When Co substituting for Ga in monoclinic GaInO₄Zn (space group P2/m) (Ga and Zn ordered in rows, charge 0, spin 2, about Cs symmetry, nucleus: Co with 5 O at 1.87 to 2.16 Å, part of the defect and with the most spin) is calculated with HSE, the net spin on the atom (in its Voronoi cell) is 3.174 electrons, the net p spin on the atom (in its PAW sphere) is 0.043 electrons and the net d spin on the atom (in its PAW sphere) is 3.092 electrons.